Computed values

diffusion of the pair of substitutional Sb and a vacancy on Si sites along the (112)[1-10] symmetric tilt grain boundary in C11b WSi2 by DFT-r2SCAN (remark: not checked against measurements) => segregation energy referenced to the identical defect in bulk WSi$_{2}$ (negative values favor segregation) -3.17 eV